CuAlTe2 (I-42d), (110) surface, atoms: as cut, against: CdTe | band alignment (HSE06, as a correction to r2SCAN+rVV10) | barrier for electrons from CdTe by HSE06: 1.30 eV | barrier for holes from CdTe by HSE06: -0.62 eV | limiting barrier from CdTe by HSE06: -0.62 eV
NaZnAs (100) surface (P4/nmm), against: CdTe | band alignment (HSE06, as a correction to r2SCAN+rVV10) | barrier for electrons from CdTe by HSE06: 1.38 eV | barrier for holes from CdTe by HSE06: -1.65 eV | limiting barrier from CdTe by HSE06: -1.65 eV
KInCr2O8 (0001) surface (R-3), atoms: as cut, against: CdTe | band alignment (HSE06, as a correction to r2SCAN+rVV10) | barrier for electrons from CdTe by HSE06: 1.10 eV | barrier for holes from CdTe by HSE06: 1.39 eV | limiting barrier from CdTe by HSE06: 1.10 eV